Simulation summary

At the r2SCAN+rVV10 level, orthorhombic Sn$_2$Se$_2$S (Immm, No. 71) shows a worst-axis ρ$_{0λ}$ of 34.6 ×10⁻¹⁶ Ω m².
At the r2SCAN+rVV10 level, tetragonal La$_2$BiSb$_4$ (P-4m2, No. 115) shows a worst-axis ρ$_{0λ}$ of 127 ×10⁻¹⁶ Ω m².
According to r2SCAN, Y2InN (Cmcm) has a worst-axis ρ$_{0λ}$ of 45.3 ×10⁻¹⁶ Ω m² and a spin polarization P of the electric current of 15 %.
According to r2SCAN, tetragonal LaCr$_2$Si$_2$C (P4/mmm, No. 123) has a worst-axis ρ$_{0λ}$ of 36.3 ×10⁻¹⁶ Ω m².
At the r2SCAN level, orthorhombic GdRhPt (Imma, No. 74) shows a worst-axis ρ$_{0λ}$ of 13.3 ×10⁻¹⁶ Ω m² and a spin polarization P of the electric current of 4 %.
At the r2SCAN level, Ti5Rh6Au (Immm) shows a worst-axis ρ$_{0λ}$ of 26.5 ×10⁻¹⁶ Ω m².
According to r2SCAN, monoclinic CoRh$_3$As$_4$ (Pm, No. 6) has a worst-axis ρ$_{0λ}$ of 50.2 ×10⁻¹⁶ Ω m² and a spin polarization P of the electric current of 18 %.
According to r2SCAN, monoclinic PdGa$_6$Al (C2/m, No. 12) has a worst-axis ρ$_{0λ}$ of 16.7 ×10⁻¹⁶ Ω m².
At the r2SCAN level, tetragonal CaLa$_2$Cu (P4mm, No. 99) shows a worst-axis ρ$_{0λ}$ of 24.4 ×10⁻¹⁶ Ω m² and a spin polarization P of the electric current of -10 %.
At the r2SCAN level, Ti2Mn3Al (P63/mmc) shows a worst-axis ρ$_{0λ}$ of 25.5 ×10⁻¹⁶ Ω m².
At the r2SCAN level, MnNi6Ga5 (Cmmm) shows a worst-axis ρ$_{0λ}$ of 15.1 ×10⁻¹⁶ Ω m².
According to r2SCAN, Ba2RhIr3Sb4 (P-4m2) has a worst-axis ρ$_{0λ}$ of 80.6 ×10⁻¹⁶ Ω m² and a spin polarization P of the electric current of 7 %.
According to r2SCAN, tetragonal La$_2$Ag$_3$Zn$_4$In (P-4m2, No. 115) has a worst-axis ρ$_{0λ}$ of 28.0 ×10⁻¹⁶ Ω m².
At the r2SCAN+U level, CoO₆ReSr₂ (R-3) shows a worst-axis ρ$_{0λ}$ of 433 ×10⁻¹⁶ Ω m² and a spin polarization P of the electric current of -100 %.
At the r2SCAN level, Rh4Si3Sb (Pm) shows a worst-axis ρ$_{0λ}$ of 84.5 ×10⁻¹⁶ Ω m².
According to r2SCAN, orthorhombic NiRu$_2$Pt (Pmm2, No. 25) has a worst-axis ρ$_{0λ}$ of 11.9 ×10⁻¹⁶ Ω m².
At the r2SCAN level, monoclinic Sr$_6$Pd$_3$Ag (P2$_1$/m, No. 11) shows a worst-axis ρ$_{0λ}$ of 72.7 ×10⁻¹⁶ Ω m².
According to r2SCAN, tetragonal Y$_3$NiPd$_2$ (P4/mmm, No. 123) has a worst-axis ρ$_{0λ}$ of 10.2 ×10⁻¹⁶ Ω m².
At the r2SCAN level, trigonal Ca$_3$Au$_2$Bi (P-3m1, No. 164) shows a worst-axis ρ$_{0λ}$ of 64.5 ×10⁻¹⁶ Ω m².
According to r2SCAN, tetragonal GdCdSn$_2$ (P4/mmm, No. 123) has a worst-axis ρ$_{0λ}$ of 16.6 ×10⁻¹⁶ Ω m².
According to r2SCAN, monoclinic Mg$_6$RhAg$_3$ (P2$_1$/m, No. 11) has a worst-axis ρ$_{0λ}$ of 15.8 ×10⁻¹⁶ Ω m².
According to r2SCAN, Pd2RhO4 (C2/m) has a worst-axis ρ$_{0λ}$ of 95.3 ×10⁻¹⁶ Ω m² and a spin polarization P of the electric current of -93 %.
At the r2SCAN level, rhombohedral Nd$_2$Fe$_{17}$N$_3$ (R-3m, No. 166) shows a worst-axis ρ$_{0λ}$ of 37.8 ×10⁻¹⁶ Ω m² and a spin polarization P of the electric current of 33 %.
At the r2SCAN level, orthorhombic Hf$_4$Zn$_3$Ga (Pmm2, No. 25) shows a worst-axis ρ$_{0λ}$ of 31.1 ×10⁻¹⁶ Ω m².
At the r2SCAN+rVV10 level, trigonal MnTi$_2$Te$_6$ (P-3m1, No. 164) shows a worst-axis ρ$_{0λ}$ of 90.0 ×10⁻¹⁶ Ω m² and a spin polarization P of the electric current of 28 %.
At the r2SCAN level, trigonal YPd$_3$In$_2$ (P-3m1, No. 164) shows a worst-axis ρ$_{0λ}$ of 20.2 ×10⁻¹⁶ Ω m².
According to r2SCAN, orthorhombic Zr$_2$CoB$_6$ (Pbam, No. 55) has a worst-axis ρ$_{0λ}$ of 59.8 ×10⁻¹⁶ Ω m².
At the r2SCAN level, tetragonal Ba$_2$Pd$_5$P (I4mm, No. 107) shows a worst-axis ρ$_{0λ}$ of 203 ×10⁻¹⁶ Ω m².
At the r2SCAN level, tetragonal La$_2$ZrPt$_3$Si$_4$ (P-4m2, No. 115) shows a worst-axis ρ$_{0λ}$ of 113 ×10⁻¹⁶ Ω m².
At the r2SCAN level, monoclinic Na$_8$AuHg$_2$ (C2/m, No. 12) shows a worst-axis ρ$_{0λ}$ of 23.4 ×10⁻¹⁶ Ω m².
According to r2SCAN, monoclinic KFeCrS$_3$ (P2$_1$/m, No. 11) has a worst-axis ρ$_{0λ}$ of 656 ×10⁻¹⁶ Ω m² and a spin polarization P of the electric current of -100 %.
According to r2SCAN, Rh5CuIn6 (P2/m) has a worst-axis ρ$_{0λ}$ of 21.5 ×10⁻¹⁶ Ω m².